- underdense amorphous InGaZnO<sub>4</sub> of density 5.53 g/cm³, O atom (neighbours In at 2.05 Å (which has 5 O), In at 2.05 Å (4 O), In at 2.19 Å (6 O); 3.08 Å from the defect) at an O vacancy with one H 2.4 Å away (charge 0; as H on metal; the missing O was bonded to 2 In and 1 Zn; the metals nearest to the vacant site are In at 1.9 Å, In at 2.3 Å, Zn at 2.4 Å, In at 3.2 Å and Zn at 3.3 Å): HSE06 on r²SCAN geometries (remark: not checked against measurements; a learned potential made the glass; this form is never the stable one in HSE06) A<sub>iso</sub>(¹⁷O) -34.1 MHz, ¹⁷O hyperfine coupling A<sub>xx</sub> (smallest-magnitude principal value) -17.4 MHz, principal ¹⁷O HFCC (middle in magnitude) -18.5 MHz, ¹⁷O hyperfine tensor eigenvalue of greatest magnitude -66.3 MHz
- WSe2, recoiling Se atom, 2H polytype, bonded to 3 W, 168-atom cell at 0 K, at r2SCAN+rVV10's lattice, kicked about 3° off [11-20], 47° from pointing at a bonded neighbour, on a line that passes 0.2 Å from the Se atom 3.3 Å ahead: r²SCAN molecular dynamics (remark: not checked against measurements; from the kinematics of one head-on collision with a free atom) threshold H ion energy for any lasting displacement damage 571 eV, threshold He ion energy for any lasting displacement damage 155 eV, threshold B ion energy for any lasting displacement damage 67.0 eV, threshold F ion energy for any lasting displacement damage 45.4 eV, threshold Ar ion energy for any lasting displacement damage 31.8 eV, threshold As ion energy for any lasting displacement damage 28.4 eV
- W (bulk) (Im-3m), etch reaction W(s) + 2 CO(g) → W(CO)2(g): RPBE//r²SCAN+rVV10 (remark: not checked against measurements) overall energy of reaction per atom etched 3.88 eV
- 4H-SiC, tantalum-on-carbon substitution (Ta<sub>C</sub>), 4H polytype, C k site, charge state +3, off-site Ta resembling an interstitial-vacancy pair, free-carrier scattering neglected, defect concentration 1×10²⁰ cm⁻³, directionally averaged: PBEsol (partly with r²SCAN force constants) + T-matrix and Boltzmann transport (remark: the same calculation in r2SCAN missed its lab check on dopants that give free carriers; the defect's scattering is probably a little low; from a small supercell, whose images affect the defect strongly) lattice thermal conductivity κ<sub>L</sub> at room temperature for a boundary mean free path of 20 nm 18.6 W/(m K), lattice thermal conductivity κ<sub>L</sub> at room temperature for a boundary mean free path of 100 nm 30.7 W/(m K), lattice thermal conductivity κ<sub>L</sub> at room temperature for a boundary mean free path of 1000 nm 42.5 W/(m K)
- Os (#194), niobium impurity atoms dissolved: r²SCAN (remark: this method missed its lab check on differences between solutes) Q<sub>vac</sub> (equilibrium, from the most stable site) 6.27 eV
- α-cristobalite SiO<sub>2</sub>(101) surface with 4.9 single silanol groups per nm², band of the O-H stretch of OH bonded to Si (one mode per cell) at the reacting site after the step Hf-O-H* + ZrCl4 → Hf-O-ZrCl3* + HCl (earlier: HfCl4 binds at O-H and loses Cl as HCl, then H2O replaces the grafted group's Cl with OH, releasing HCl (three times)), cell covering 1.6 square nanometres: r²SCAN+rVV10 (remark: not checked against measurements; the product may have lower forms) infrared intensity I<sub>⊥</sub> (per cell, field perpendicular to the surface plane) 3.6 km/mol
- bare (111)-oriented nickel surface, ordered monolayer of the thiol C6H6S (R-SH → RS* + ½ H2, R = phenyl), 2-molecule cell, 3.85 molecules/nm²: optB88-vdW on rev-vdW-DF2 geometries (remark: this kind of calculation missed its lab check; such changes were mostly too negative; noisy by about 0.05 eV; a ring has leant over, and binds through its carbons) overlayer-induced change in work function ΔW -1.66 eV
- non-crystalline Zn<sub>2</sub>SiO<sub>4</sub>, reaction Si-O + NH3 → Si-NH2 + H-O of one molecule with one Si-O bond, one representative 1.61 Å bond, the attacked silicon having 4 O neighbours and the leaving O having 1 Si and 2 Zn neighbours at 108° and 143° from the bond, pre-reaction complex: r²SCAN+rVV10 (remark: a learned potential made the glass; other bonds change too) atoms-in-molecules (AIM) charge on the Si undergoing attack 3.21 e, net Bader charge on the departing O -1.47 e, q<sub>Bader</sub>(N of the molecule) -1.29 e, Bader charge on the transferred H atom 0.45 e